First-principles data

[Boltzmann equation in r²SCAN] Mg2Cu3SbO6 (space group R-3c, rhombohedral): share of the lattice thermal conductivity that is tunnelling between modes at 300 K by the Boltzmann equation in r2SCAN = 2.78 %, ratio of the best direction's lattice thermal conductivity to the worst's at 300 K by the Boltzmann equation in r2SCAN = 1.23, lattice thermal conductivity in its worst direction at 300 K by the Boltzmann equation in r2SCAN = 14.37 W/(m K), mean width of the phonons, as a share of their frequency, at 300 K by the Boltzmann equation in r2SCAN = 1.14 %, mean lattice thermal conductivity at 300 K by the Boltzmann equation in r2SCAN = 15.47 W/(m K)